First-principles data

Ba4NiTa10O30 [C2] / r2SCAN+U shifted to the HSE06 gap / onset of direct absorption at 1 per μm 4.33 eV / theoretical onset above band gap 0.40 eV / onset of direct absorption at 10 per μm 4.93 eV / direct absorption at 589 nm 0.00 per μm / efficiency of an ideal solar cell 0.5 μm thick by direct absorption 0.0 %
FePO4 [Pbca] / r2SCAN+U shifted to the HSE06 gap / onset of direct absorption at 1 per μm 4.31 eV / theoretical onset above band gap 0.04 eV / onset of direct absorption at 10 per μm 4.40 eV / direct absorption at 589 nm 0.00 per μm / efficiency of an ideal solar cell 0.5 μm thick by direct absorption 0.0 %
hexagonal Sr$_7$H$_{12}$Br$_2$ [P$\bar{6}$, no. 174] / r2SCAN shifted to the HSE06 gap / onset of direct absorption at 1 per μm 4.94 eV / theoretical onset above band gap 0.15 eV / onset of direct absorption at 10 per μm 5.19 eV / direct absorption at 589 nm 0.00 per μm / efficiency of an ideal solar cell 0.5 μm thick by direct absorption 0.0 %
Na2LaYO4 [P2/m] / r2SCAN shifted to the HSE06 gap / onset of direct absorption at 1 per μm 5.79 eV / theoretical onset above band gap 0.44 eV / onset of direct absorption at 10 per μm 6.13 eV / direct absorption at 589 nm 0.00 per μm / efficiency of an ideal solar cell 0.5 μm thick by direct absorption 0.0 %